First-principles data

Crystal; Symmetry; Case; Functional; Remark; Result
N in an interstitial site at the Si-terminated CoSi₂(111)–Ru(0001) coincidence boundary; -; one impurity atom per 0.86 nm², near-coincidence match of 7:13 surface cells, in-plane rotation 5.2°, misfit accommodated by straining the ruthenium 2% and 2%; DFT-PBEsol; "the same calculation in r2SCAN missed its lab check; an idealized interface, with no sites tried inside the Ru; the conductor would break within itself first"; Rice-Wang embrittlement energy per solute atom, signed negative for embrittlers and positive for cohesion enhancers, solute ending up on the CoSi₂ fracture surface -0.11 eV
alpha-quartz SiO2; P3221; F on O's site next to a vacancy of O, charge 0, C1 symmetry; RPBE at r2SCAN's lattice; -; F–Si bond length at the defect 1.603 angstrom